Computed values

MS0 gives RhSn4(100) in #125 (slab thickness = 12.6 Å) an electron work function of 4.25 eV. DFT (r2SCAN) predicts that wadsleyite (magnesium orthosilicate) has a calculated largest gap near E_F of 5.590 eV and a calculated HOMO-LUMO gap of 5.590 eV. Experimentally, Mg2SiO4 (forsterite, Pnma) has a band gap of 8.4 eV (single crystal). DFT (r2SCAN) predicts that S_Te (site 3 of 3) in In2Sb2Se3Te3 in #1 (1/9 substitution) (remark: doubtful: the cells may differ in a second way, such as a distortion that only some of them made, so their differences needn't come from the stated change) has a N(E) within ~0.4 eV of E_F of 0.124 states/eV per atom. DFT (r2SCAN) gives a neutral Zn vacancy (site 1 of 3) in Sr4PdZn3 in Pmm2 (32-atom cell) a maximum displacement of a host atom from its unrelaxed position of 0.235 Å. DFT (r2SCAN) gives V_O^0 (4-fold site) in Bi2LiO6Ru in #14 (40 atoms per supercell, pure elements as reference) (remark: not the ground state) a formation energy of 3.09 eV. r²SCAN+SOC predicts that As2CuO2Y2Zn in #115 has a N(E) within ~0.4 eV of E_F of 0.200 states/eV per atom. DFT (PBEsol) gives RuSiTa in #11 a N(E) within ~0.4 eV of E_F of 0.627 states/eV per atom. rSCAN gives GeO2 (germanium oxide) in #9 (remark: doubtful: it includes the strain energy of another functional's geometry) a formation enthalpy of -1.72 eV/atom. As measured, GeO2 (quartz type, P3121) has a formation enthalpy of -131.7 kcal/mol. OFR2 gives Ag4Ti(100) in #87 (slab thickness = 12.8 Å) (remark: doubtful: it includes the strain energy of another functional's geometry) a surface energy of 1.70 J m-2. DFT (PBEsol) predicts that InSe3Sn(001) in #2 (slab thickness = 21.6 Å) has a calculated band gap E_g of 0.00 eV. DFT (r2SCAN) predicts that Hg_In (site 3 of 3) in Au4In5Sn3 in #121 (20% Hg doping) has a N(E) within ~0.4 eV of E_F of 0.310 states/eV per atom. SOGGA gives Hf5Te4 in #87 (remark: doubtful: it includes the strain energy of another functional's geometry) a formation enthalpy of -0.72 eV/atom.